Cd<sub>3</sub>PbSSe<sub>3</sub> [No. 25] / AM05 (remark: doubtful: it includes the strain energy of another functional's geometry) / E<sub>form</sub> -0.48 eV atom⁻¹
(101) Mo<sub>2</sub>VB<sub>2</sub> surface [No. 127], 5.5 Å film / DFT-LDA (remark: doubtful: it includes the strain energy of another functional's geometry) / γ<sub>surf</sub> 4.07 J/m2
Zr2Cu2Zn [P4/mbm] / r2SCAN meta-GGA / a-axis length 6.872 angstrom / unit-cell edge length c 3.579 angstrom
(110) AlGaNP surface [No. 26], 9.1 Å film / GGA-PBEsol / γ<sub>surf</sub> 0.78 J/m2